DFT results

| Formula | Symmetry | Theory | Cohesive energy from auxiliary-field quantum Monte Carlo [eV/atom] | Correlation share of E_coh [%] | lab value |
|---|---|---|---|---|---|
| BaMgO2 | P3121 | AFQMC on cohesion (with the RPA's size correction) | 5.08 | 35 | - |
| AgCd2AlTe4 | #121 | AFQMC on cohesion (with the RPA's size correction) | 2.77 | 45 | - |
| beryllium monoxide | #216 | AFQMC on cohesion (with the RPA's size correction) | 6.16 | 24 | BeO (P63mc): cohesive energy 1183.1 kJ/mol, or 6.131 eV per atom (298.15 K, enthalpy of atomisation at 298 K) |
| boron nitride | #194 | AFQMC on cohesion (with the RPA's size correction) | 6.78 | 27 | cohesive energy 6.6 eV per atom (hexagonal) |
| Ba2AsI | #166 | AFQMC on cohesion (with the RPA's size correction) | 3.75 | 34 | - |
| CsAgMoS4 | #82 | AFQMC on cohesion (with the RPA's size correction) | 3.90 | 62 | - |
| BeAl2TeSe3 | #1 | AFQMC on cohesion (with the RPA's size correction) | 3.89 | 36 | - |
| MgBe2S3 | #9 | AFQMC on cohesion (with the RPA's size correction) | 4.34 | 28 | - |
| B2 rubidium chloride | - | AFQMC on cohesion (with the RPA's size correction) | 3.33 | 28 | RbCl (NaCl structure, Fm-3m): cohesive energy 3.17 eV per atom |
| MgAl2Se4 | #111 | AFQMC on cohesion (with the RPA's size correction) | 3.73 | 36 | - |
| AuGaSe2 | #5 | AFQMC on cohesion (with the RPA's size correction) | 3.29 | 49 | - |
| Li2BaI4 | #97 | AFQMC on cohesion (with the RPA's size correction) | 3.24 | 28 | - |
| LiBe2AlO4 | #82 | AFQMC on cohesion (with the RPA's size correction) | 5.88 | 27 | - |
| KMoAsS | #160 | AFQMC on cohesion (with the RPA's size correction) | 4.12 | 79 | - |
| LiCuP2N4 | #82 | AFQMC on cohesion (with the RPA's size correction) | 4.57 | 50 | - |
| NaLi5S3 | #44 | AFQMC on cohesion (with the RPA's size correction) | 3.51 | 30 | - |
| Au3AlO4 | P-1 | AFQMC on cohesion (with the RPA's size correction) | 4.11 | 57 | - |
| MgBeAlNbN4 | Pc | AFQMC on cohesion (with the RPA's size correction) | 5.61 | 42 | - |
| CuGaAlPN4 | #82 | AFQMC on cohesion (with the RPA's size correction) | 4.83 | 47 | - |
| Li4TeO5 | #87 | AFQMC on cohesion (with the RPA's size correction) | 4.18 | 44 | - |
| Cs4PH2I3 | #42 | AFQMC on cohesion (with the RPA's size correction) | 2.78 | 33 | - |
| Sc2O2Se | P-3m1 | AFQMC on cohesion (with the RPA's size correction) | 6.40 | 32 | - |
| In2GeSe4 | C2/m | AFQMC on cohesion (with the RPA's size correction) | 3.29 | 54 | - |
| chalcopyrite beryllium silicon nitride | #122 | AFQMC on cohesion (with the RPA's size correction) | 5.90 | 33 | - |